crystal & system & functional & remark & result \\
\hline
a-HfO$_2$ with an OH site density of 6.7 sites/nm² & reaction C3H9OSi* + H2O → C3H10OSi + OH* at a full inhibitor layer of hexamethyldisilazane (bound by SiMe3(NHSiMe3) + H* → SiC3H9* + SiC3H11N; 2.5 per nm²), slab cell with a surface area of 1.19 nm² & r²SCAN+rVV10 & this method missed its lab check on layers' densities and losses; one patch of a glass that a learned potential made & reaction barrier from the adsorbed state 1.08 eV; apparent activation energy relative to the separated reactants 0.07 eV; reaction energy to the adsorbed products, relative to the separated reactants -0.19 eV; reaction energy from the separated reactants to the separated products 0.47 eV; product desorption energy 0.65 eV \\
pristine Ru(0001) & reaction [C6H13S]* + HfCl4 → Cl* + [C6H13S]HfCl3 at a full inhibitor layer of hexanethiol (bound by HexSH → C6H13S* + ½ H2; 5.7 per nm²), supercell area 1.57 nm², p$_{gas}$ = 10 Pa & transition-state theory on rev-vdW-DF2//r²SCAN+rVV10 & not checked against measurements; from a constrained structure, not a true saddle; the separated products may be too high; the top may be a constrained point on the way into the layer; with estimated vibrations & base-10 logarithm of the per-site net rate in s⁻¹ at 150 °C, assuming no competing reactions -34.5; base-10 logarithm of the per-site net rate in s⁻¹ at 250 °C, assuming no competing reactions -28.0; base-10 logarithm of the per-site net rate in s⁻¹ at 350 °C, assuming no competing reactions -23.6 \\